Simulation summary

* Sr5P4 (Cmce), electron transport: HSE06+SOC maximum S²σ/τ at 300 K 40 ×10¹⁰ W/(m K² s), maximum S²σ/τ at 600 K 59 ×10¹⁰ W/(m K² s), maximum S²σ/τ at 900 K 67 ×10¹⁰ W/(m K² s)
* CrN (Cmcm): DFT-r2SCAN phonon free energy at 50 K 79 meV atom⁻¹, phonon free energy at 100 K 78 meV atom⁻¹, phonon free energy at 200 K 74 meV atom⁻¹, phonon free energy at 298 K 63 meV atom⁻¹, phonon free energy at 600 K -4 meV atom⁻¹, phonon free energy at 1000 K -146 meV atom⁻¹